When the reaction O-Sb(OEt)2* + H2O → O-Sb(OH)(OEt)* + EtOH (co-reactant's ligand exchange; following O-H* + Sb(OEt)3 → O-Sb(OEt)2* + EtOH; the grafted Sb is bonded to one O of the surface) on α-cristobalite SiO2(101) with 4.9 single silanols per nm² (1.63 nm² cell) is calculated with RPBE//r2SCAN+rVV10 (remark: r2SCAN+rVV10 missed its lab check on barriers), the activation barrier (from the adsorbed state) is 0.84 eV, the transition-state energy (relative to the separated reactants) is 0.51 eV, the reverse barrier (from the adsorbed products) is 0.03 eV and the overall barrier (largest rise from any state to a later one, desorption included) is 0.84 eV. We ran r2SCAN+rVV10 on the etch step (*N)2(*NH)SiCl + HF(g) + H2O(g) → (*N)2(*NH)SiF + HCl(g) + H2O(g) (HF replacing Cl, with H2O as the proton's relay) on β-Si₃N₄(0001) with Cl and NH coverages of 6.0 and 6.0 nm⁻² (1.50 nm² surface cell) (remark: this method missed its lab check on barriers) and found that its activation barrier (from the adsorbed state) is 1.37 eV, its transition-state energy (relative to the separated reactants) is 0.56 eV, its reverse barrier (from the adsorbed products) is 1.90 eV and its overall barrier (largest rise from any state to a later one, desorption included) is 1.37 eV. We ran rev-vdW-DF2//r2SCAN+rVV10 on the reaction Si2H6(g) + Cl* → SiH3* + SiH3Cl(g) (exchange with a surface group; the two bonds swap partners) at a surface Ge atom on chlorine-passivated germanium (001) surface with 2×1 periodicity (2.56 nm² surface cell) (remark: not checked against measurements) and found that its activation barrier (from the adsorbed state) is 1.82 eV, its transition-state energy (relative to the separated reactants) is 1.61 eV, its reverse barrier (from the adsorbed products) is 2.37 eV and its overall barrier (largest rise from any state to a later one, desorption included) is 1.82 eV. We ran RPBE//r2SCAN+rVV10 on the etch step *Ga + *AsH2 + HF(g) → *Ga-F + AsH3(g) (HF turning AsH2 into AsH3, with its F going to Ga; once the site has reacted with 2 HF) on bare (110)-oriented In₀.₅Ga₀.₅As substrate (1.46 nm² surface cell) (remark: not checked against measurements; a higher saddle may lie on the way; the alloy is an ordered stand-in; the saddle covers only a later part of the step) and found that its activation barrier (from the adsorbed state) is 0.63 eV and its transition-state energy (relative to the separated reactants) is 0.30 eV.